a-InGaZnO4 obtained at a quenching rate of 3 K ps⁻¹, O atom (bonded to 1 Ga and 2 Zn; 2.87 Å from the defect) at an O vacancy holding one H (charge +1; as H on metal; the missing O was bonded to 1 Ga and 3 Zn; nearest metals Ga at 1.8 Å, Zn at 1.9 Å, Zn at 2.9 Å, Zn at 3.1 Å and Ga at 3.3 Å)
functional: HSE06 on r2SCAN geometries
remark: such values missed their lab check; a learned potential made the glass; includes a lasting rearrangement of the glass
electric quadrupole coupling constant C_Q of the O-17 nucleus: 5.48 MHz